Formula; Space group; Case; Method; Remark; Result
YNiRuIrPdZn; Cm; -; r²SCAN; -; "crystal density 11.07 g cm⁻³; signed distance to the hull of all other phases (positive above) 79 meV atom⁻¹; cohesive energy (E_coh) 5.09 eV per atom; density of states at the Fermi level 0.62 per eV per atom"
Na2FeIrO6; R3; -; r2SCAN+U; -; "modulus of rigidity 33 GPa; Young's modulus of elasticity 88 GPa"
Hf2P; P-62m, No. 189; -; r2SCAN+rVV10; -; "crystal density 12.18 g cm⁻³; cohesive energy (E_coh) 6.67 eV per atom; density of states at the Fermi level 0.631 per eV per atom"
BiTiOsO6(001) surface; P21, No. 4; -; r²SCAN; may be polar; γ_surf 0.85 J/m^2
Fe6Al9Ge; P4mm, No. 99; double counting: fixed, bands: pbesol, kelvin: 600; PBEsol+DMFT at 600 K with a fixed double counting, paramagnetic; -; "gap in the paramagnetic DMFT spectral function 0.0 eV; DMFT mass renormalization 1.42; linear specific-heat coefficient γ (DMFT, per f.u.) 27.9 mJ/(mol K²); largest long-lived local moment along one axis in paramagnetic DMFT 0.31 Bohr magnetons; largest DMFT instantaneous local moment m_inst along the spin quantisation axis 1.66 Bohr magnetons"
CuAuSe; Pnma, No. 62; -; r²SCAN; -; "crystal density 9.35 g cm⁻³; signed distance to the hull of all other phases (positive above) -7 meV atom⁻¹; cohesive energy (E_coh) 3.42 eV per atom"
HgWI6; P-3, No. 147; -; r2SCAN+rVV10; -; net spin moment 0.00 Bohr magnetons per atom
Nb2Cr4C3; P4/nmm; -; r²SCAN; -; "crystal density 6.73 g cm⁻³; signed distance to the hull of all other phases (positive above) 52 meV atom⁻¹; cohesive energy (E_coh) 5.75 eV per atom; density of states at the Fermi level 0.19 per eV per atom"
MnAlZrO5; Cmc21, No. 36; -; r2SCAN+U; -; formation energy -3.04 eV per atom
NaMgScTeO6; P21, No. 4; -; r²SCAN; -; "modulus of rigidity 78 GPa; Young's modulus of elasticity 198 GPa"
ThNi2Al3; P6/mmm; -; r²SCAN; -; net spin moment 0.00 Bohr magnetons per atom
TiTcO4; P1, No. 1; -; r2SCAN+U; -; "modulus of rigidity 102 GPa; Young's modulus of elasticity 268 GPa"